DFT results

$\mathrm{S_{O}}$-$\mathrm{Mg_{Hf}}$ in monoclinic HfO$_2$ (most favourable atomic arrangement for each defect charge) was studied in r2SCAN (remark: not checked against measurements), where its lowest principal value of the elastic dipole (positive if it expands the crystal) (charge 0) equals 2.1 eV, its middle principal value of the elastic dipole (positive if it expands the crystal) (charge 0) equals 8.3 eV and its highest principal value of the elastic dipole (positive if it expands the crystal) (charge 0) equals 19.9 eV.

Within r2SCAN, $\mathrm{Ti_{Si}}$-$\mathrm{Si_{C}}$ in 4H-SiC (most favourable atomic arrangement for each defect charge) (remark: not checked against measurements) is found to have a lowest principal value of the elastic dipole (positive if it expands the crystal) (charge -1, Fermi level at the valence band top) of 20.4 eV, a middle principal value of the elastic dipole (positive if it expands the crystal) (charge -1, Fermi level at the valence band top) of 31.5 eV and a highest principal value of the elastic dipole (positive if it expands the crystal) (charge -1, Fermi level at the valence band top) of 33.5 eV.

Within HSE06, $\mathrm{N_{O}}$-$\mathrm{Ca_{Al}}$ in alpha-Al$_2$O$_3$ (space group R$\bar{3}$c, rhombohedral) (most favourable atomic arrangement for each defect charge) (remark: the supercell may bias an open shell's anisotropy; not checked against measurements) is found to have a lowest principal value of the elastic dipole (positive if it expands the crystal) (charge -1, Fermi level at the valence band top) of 13.6 eV, a middle principal value of the elastic dipole (positive if it expands the crystal) (charge -1, Fermi level at the valence band top) of 29.5 eV and a highest principal value of the elastic dipole (positive if it expands the crystal) (charge -1, Fermi level at the valence band top) of 30.4 eV.